| Formula | Symmetry | Case | Functional | Directionally averaged lattice thermal conductivity κL at 300 K [W/mK] | Lattice thermal conductivity κ⊥ (normal to c) at 300 K [W/mK] | Mean κ_lat of the monoisotopic crystal at T = 300 K [W/mK] |
|---|---|---|---|---|---|---|
| Al5P4Sb | #160 | biaxial ε∥ = +1%, (0001) plane | PET-OMAD-S (machine-learned potential) | 25.24 | 32.60 | 25.38 |